1. AgAu₃Al₄S₂Te₆ [P1]: DFT (PBEsol) (remark: doubtful: the cell and its end members may not have kept one structure) alloy formation enthalpy from the P1 parent compounds Ag₂Al₂STe₃ and Au₂Al₂STe₃ 9.249 meV per atom
2. AgAuAl₂STe₃ [P1]: HSE12 (remark: doubtful: it includes the strain energy of another functional's geometry) alloy formation enthalpy from the P1 parent compounds Ag₂Al₂STe₃ and Au₂Al₂STe₃ 4.852 meV per atom